Calculated properties

[GGA-PBEsol] tetragonal Cs₂GeF₂Cl₄ (space group I4/mmm), at p = 4 GPa: lowest optical phonon at the zone centre (negative if imaginary) = 16.18 cm⁻¹, mean electronic relative permittivity = 3.075, long-wavelength refractive index (mean over directions) = 1.754, birefringence (extraordinary less ordinary index) = -0.086
[r2SCANh+SOC] tetragonal ordered In₀.₄Ga₀.₄Al₀.₂As (space group I4̄m2): theoretical band gap = 1.2 eV
[HSE] tetragonal V₃MnP₂ (space group I4mm): density of states within about 0.2 eV of the Fermi level = 0.277 states/eV per atom, spin polarisation near the Fermi level = 6.20 %, largest spin moment on one atom = 3.994 μB
[r²SCAN] tetragonal AlNi₂AgO₄ (space group I4̄2m): density = 5.646 g/cm³, mean distance to the nearest neighbour = 1.886 Å, lattice constant a = 4.883 Å, lattice constant c = 7.801 Å, mean distance from the Ni site to its 4 nearest neighbours = 1.957 Å
[WC] orthorhombic AlZnZr₂ (space group Cmmm): density of states within about 0.2 eV of the Fermi level = 0.705 states/eV per atom, mean Fermi velocity = 3.507 10⁵ m/s
[PET-OMAD-S (machine-learned potential)] orthorhombic ordered Cd₀.₅Hg₀.₅S₀.₂₅Te₀.₇₅ (space group Pmm2) (remark: without LO-TO splitting): highest zone-center phonon frequency = 235 cm-1
[B1WC] trigonal CdS (space group P3₁21): theoretical smallest direct gap = 2.026 eV; vs expt.: CdS (wurtzite, P63mc): band gap 2.42 eV (at Γ)
[MACE-MPA-0 (machine-learned potential)] HfFe4Au (space group F-43m) (remark: without LO-TO splitting): highest zone-center phonon frequency = 224 cm-1
[MS-B86bl] orthorhombic Cu₄AuLi₅ (space group Cmmm): density of states within about 0.2 eV of the Fermi level = 0.292 states/eV per atom
[r²SCAN] monoclinic V₂MgO₆ (space group C2/m), -0.8% equibiaxial strain in (001) (remark: doubtful: this method may have relaxed the cell to another structure than the given one): lowest optical phonon at the zone centre (negative if imaginary) = 109.4 cm⁻¹, mean electronic relative permittivity = 3.904
[DFT-LDA] trigonal Ga₂Ru₂Ge (space group P3̄m1): volume = 15 Å³/atom
[HSE] monoclinic PtVGe (space group P2₁/m), +1.5% equibiaxial strain in (100): theoretical band gap = 0.0 eV
[GGA-PBEsol] Sr2SSe (space group P4/mmm) (remark: without LO-TO splitting): highest zone-center phonon frequency = 180 cm-1
[optPBE-vdW] trigonal Ti₂HfC₃ (space group P3̄m1), at p = 15 GPa: density of states within about 0.4 eV of the Fermi level = 0.134 states/eV per atom
[r2SCAN+D3(BJ)-ATM] trigonal Sn₂ZrS₃Se₃ (space group P3m1), -1% equibiaxial strain in (0001): volume = 24 Å³/atom
[MN15-L] orthorhombic ordered Al₀.₅Ga₀.₅P₀.₅As₀.₂₅Sb₀.₂₅ (space group Pmm2): theoretical band gap = 0.9 eV
[r²SCAN] Mg2AlGa3O8 (space group Cm): mean electron effective mass = 0.32 m_e
[GGA-PBEsol] rhombohedral AlGaPdLa (space group R3m): bulk modulus = 86 GPa
[GGA-PBEsol] tetragonal InPtRu₂ (space group I4/mmm): resistivity times mean free path, ρλ (in the basal plane) = 8.514 10⁻¹⁶ Ω m², resistivity times mean free path, ρλ (along c) = 11.46 10⁻¹⁶ Ω m², Poisson's ratio (Hill average) = 0.317, longitudinal speed of sound in a polycrystal = 5.174 km/s, transverse speed of sound in a polycrystal = 2.678 km/s, elastic Debye temperature = 360.9 K
[PET-MAD-S 1.6 (machine-learned potential)] cubic K₂TeI₆ (space group Fm3̄m): formation energy = -1.0 eV/atom
[r²SCAN] tetragonal ordered Sc₀.₂₅Ga₀.₅Al₀.₂₅N (space group P4̄2m): mean electron effective mass = 0.27 m_e
[GGA-PBEsol] rhombohedral Cd₂NH (space group R3̄m): theoretical band gap = 0.0 eV
[GGA-PBEsol] orthorhombic W₂N (space group Pmmn): formation energy = -0.3 eV/atom; vs expt.: W2N (face-centred cubic, Fm-3m): formation enthalpy -17.2 kcal/mol, or -0.249 eV/atom
[HSE] hexagonal SnZnZr₄C₂ (space group P6̄m2): theoretical band gap = 0.0 eV